First-principles data

When VFePt (space group Cmcm, orthorhombic) is calculated with DFT-r2SCAN, the plasma frequency is 3.50 eV, the rms Fermi velocity is 3.27 ×10⁵ m/s, the resistivity times mean free path is 13.9 ×10⁻¹⁶ Ω m², the lowest plasma frequency is 1.51 eV, the highest plasma frequency is 4.66 eV and the resistivity times mean free path along best axis is 7.83 ×10⁻¹⁶ Ω m².